Simulation summary

tetragonal GaAlWO6 (P-42_1m, tetragonal), (100) surface plane, 9.2 Å thin film | DFT (PBEsol) (remark: doubtful: it includes the strain energy of another functional's geometry) | specific surface energy: 1.3 J m⁻²
trigonal Te (P3121), (0001) surface, 10.0 Å film | DFT (PBEsol) | specific surface energy: 0.5 J m⁻²
monoclinic Si2GeSn (Cm, monoclinic), (010) surface plane, 5.1 Å thin film | DFT (PBEsol) | specific surface energy: 0.5 J m⁻²
Hg2Zn3S5 (R3m), (11-20) surface, 5.9 Å film | PET-OMat-S (machine-learned potential) | specific surface energy: 0.2 J m⁻²
B2 RhAl (Pm-3m, cubic), (110) surface plane, 12.7 Å thin film | DFT (PBEsol) (remark: doubtful: it includes the strain energy of another functional's geometry) | specific surface energy: 2.1 J m⁻²
trigonal GaAl2N3 (P-3m1, trigonal), (11-20) surface plane, 7.3 Å thin film | PBEsol+D3 (remark: doubtful: it includes the strain energy of another functional's geometry) | specific surface energy: 3.3 J m⁻²
LuScNi2Sb2 (R3m), (11-20) surface, 8.6 Å film | DFT (PBE) (remark: doubtful: it includes the strain energy of another functional's geometry) | specific surface energy: 1.3 J m⁻²
monoclinic SnGeO4 (P2_1/c, monoclinic), (010) surface plane, 9.4 Å thin film | PET-MAD-S 1.6 (machine-learned potential) | specific surface energy: 1.2 J m⁻²
HfSiO4 (I41/amd), (110) surface, 7.0 Å film | r2SCAN meta-GGA (remark: doubtful: it includes the strain energy of another functional's geometry) | specific surface energy: 1.5 J m⁻²
tetragonal InGa2Sb3 (I-4m2, tetragonal), (100) surface plane, 8.8 Å thin film | PBEsol+D3(BJ) (remark: doubtful: it includes the strain energy of another functional's geometry) | specific surface energy: 0.7 J m⁻²
CaPd2Ge2 (I4/mmm), (100) surface, 4.4 Å film | MACE-MPA-0 (machine-learned potential) | specific surface energy: 0.8 J m⁻²
monoclinic RbKLa2Te4 (C2/m, monoclinic), (010) surface plane, 4.7 Å thin film | PET-OMat-S (machine-learned potential) | specific surface energy: 0.3 J m⁻²
orthorhombic AgTlTe (Pnma, orthorhombic), (010) surface plane, 4.9 Å thin film | DFT (PBE) | specific surface energy: 0.2 J m⁻²
tetragonal TiWRu2 (P4/mmm, tetragonal), (110) surface plane, 8.4 Å thin film | r2SCAN meta-GGA (remark: doubtful: it includes the strain energy of another functional's geometry) | specific surface energy: 2.6 J m⁻²
orthorhombic Ga2AlAs2Sb (Pmn2_1, orthorhombic), (100) surface plane, 6.2 Å thin film | vdW-DF-C09 (remark: doubtful: it includes the strain energy of another functional's geometry) | specific surface energy: 0.8 J m⁻²
orthorhombic Ta2O5 (Pmmn, orthorhombic), (010) surface plane, 6.5 Å thin film | MACE-MPA-0 (machine-learned potential) (remark: doubtful) | specific surface energy: 0.7 J m⁻²
alpha-quartz GeO2, (0001) surface plane, 11.5 Å thin film | r2SCAN meta-GGA (remark: doubtful: it includes the strain energy of another functional's geometry) | specific surface energy: 0.5 J m⁻²
orthorhombic Cd5SSe4 (Imm2, orthorhombic), (100) surface plane, 8.7 Å thin film | DFT (PBE) | specific surface energy: 0.3 J m⁻²
monoclinic Ge2NPO (Cc, monoclinic), (010) surface plane, 12.4 Å thin film | DFT (PBE) (remark: doubtful: it includes the strain energy of another functional's geometry) | specific surface energy: 0.8 J m⁻²
monoclinic PtNiCu2 (Cm, monoclinic), (010) surface plane, 7.9 Å thin film | BLYP (remark: doubtful: it includes the strain energy of another functional's geometry) | specific surface energy: 1.5 J m⁻²
tetragonal Al2AsSb (P-4m2, tetragonal), (100) surface plane, 19.1 Å thin film | PET-MAD-S 1.6 (machine-learned potential) | specific surface energy: 0.7 J m⁻²
NaH (Fm-3m), (001) surface, 21.6 Å film | DFT (PBE) | specific surface energy: 0.2 J m⁻²
trigonal CuGaOS (P3m1, trigonal), (11-20) surface plane, 3.5 Å thin film | PBEsol+D3(BJ) (remark: doubtful: it includes the strain energy of another functional's geometry) | specific surface energy: 0.6 J m⁻²
rhombohedral TiNiSi4 (R-3m, rhombohedral), (11-20) surface plane, 3.6 Å thin film | PET-OMat-S (machine-learned potential) | specific surface energy: 1.4 J m⁻²
Sn2STe (Cm), (010) surface, 4.3 Å film | DFT-LDA (remark: doubtful: it includes the strain energy of another functional's geometry) | specific surface energy: 0.4 J m⁻²
monoclinic TiGeO4 (P2_1/c, monoclinic), (001) surface plane, 4.9 Å thin film | rigid-ion Morse (force field) | specific surface energy: 1.8 J m⁻²
C49-TiSi2, (001) surface plane, 8.9 Å thin film | r2SCAN meta-GGA (remark: doubtful: it includes the strain energy of another functional's geometry) | specific surface energy: 1.7 J m⁻²
rutile VO2, (100) surface plane, 4.6 Å thin film | SevenNet-0 (machine-learned potential) | specific surface energy: 0.6 J m⁻²
beta-Co, (110) surface plane, 12.2 Å thin film | r2SCAN meta-GGA (remark: doubtful: it includes the strain energy of another functional's geometry) | specific surface energy: 3.3 J m⁻²; vs observed: Co (Fm-3m): mean surface energy 1.95 J/m² (solid at melting point)
thortveitite-type Cd2As2O7 (C2/m), (110) surface, 16.4 Å film | r²SCAN+rVV10 (remark: doubtful: it includes the strain energy of another functional's geometry) | specific surface energy: 0.7 J m⁻²
YScN2 (P4/mmm), (110) surface, 7.0 Å film | DFT (PBEsol) | specific surface energy: 1.1 J m⁻²
trigonal HgZnSSe (P3m1, trigonal), (11-20) surface plane, 10.1 Å thin film | DFT (PBEsol) | specific surface energy: 0.2 J m⁻²